Computed values

compound & space group & case & method & remark & reflectivity at 589 nm [%] & index of refraction n for 589 nm light & extinction coefficient at 589 nm & index of refraction n for 193 nm light & extinction coefficient at 193 nm \\
\hline
HfSnS2Te2 & P-3m1, No. 164 & - & rev-vdW-DF2 & - & 25.86 & 2.618 & 1.018 & 1.782 & 2.329 \\
TaNbPd & P4/nmm & - & MS-B86bl & - & 58.17 & 3.834 & 3.646 & 1.198 & 2.730 \\
cubic perovskite barium bismuthate & - & at 16 GPa & PBEsol & - & 0.357 & 1.085 & 0.092 & 2.317 & 0.928 \\
Ti2PSb & P63/mmc & +2% uniaxial strain along [11-20] & AM05 & - & 43.27 & 3.521 & 2.095 & 1.273 & 2.377 \\
CsCd4Bi3 & P4/mmm & - & PBEsol+D3(BJ) & doubtful: it relaxed to a cell whose proportions differ from the given one's by over 8% & 53.80 & 3.905 & 3.123 & 0.583 & 1.756 \\
Cu4Al & P213, No. 198 & - & r²SCAN & - & 68.08 & 2.306 & 4.239 & 1.067 & 1.790 \\
Ni2AgCu2In & P-6m2, No. 187 & - & LDA & - & 57.01 & 2.311 & 3.246 & 1.210 & 1.886 \\
SnGe5Se5Te & P2/m, No. 10 & at 2 GPa & PBEsol & - & 76.64 & 3.607 & 6.367 & 1.450 & 1.787 \\